DFT results

formula & space group & case & functional & remark & result \\
\hline
gaseous MoH2F & - & name: fluorodihydridomolybdenum & ωB97X-D3(BJ) & - & harmonic wavenumber (mode 1 of 6 in ascending order) 307 cm-1; harmonic wavenumber (mode 2 of 6 in ascending order) 463 cm-1; harmonic wavenumber (mode 3 of 6 in ascending order) 615 cm-1; harmonic wavenumber (mode 4 of 6 in ascending order) 687 cm-1; harmonic wavenumber (mode 5 of 6 in ascending order) 1903 cm-1; harmonic wavenumber (mode 6 of 6 in ascending order) 1933 cm-1 \\
reaction of H2SO4 with Si(OH)(OSiH3)3 in aqueous solution to form H2O and Si(OSiH3)3(OS(O)2(OH)) & - & undissociated species, c = 1 mol/L, pure H2O as implicit solvent only & LC-ωPBE-D3(BJ)/SMD//B3LYP-D4 & checked against only a few measurements & Gibbs energy of reaction at 25 °C 14.8 kJ/mol \\
the reaction SiH3Cl* → SiH2Cl* + H* on Si-terminated CoSi2(111) precovered with 5.4 SiCl per nm² & - & 1.12 nm² cell & r²SCAN+rVV10//rev-vdW-DF2 & the same calculation in rev-vdW-DF2 missed its lab check on clean surfaces' barriers; DFT didn't follow the whole path & activation barrier from the adsorbed reactant 0.59 eV; reverse activation barrier from the separately adsorbed products 1.55 eV \\
Al & Fm-3m & Be_Al at the (111) CTB, ΔE = E(site) − E(bulk site) & r²SCAN (VASP) & not checked against measurements & site energy (0.0 Å from the fault's middle, in hexagonal stacking) 0.028 eV; site energy (2.3 Å from the fault's middle, in cubic stacking) 0.018 eV; site energy (4.6 Å from the fault's middle, in cubic stacking) -0.010 eV; site energy (6.9 Å from the fault's middle, in cubic stacking) -0.003 eV \\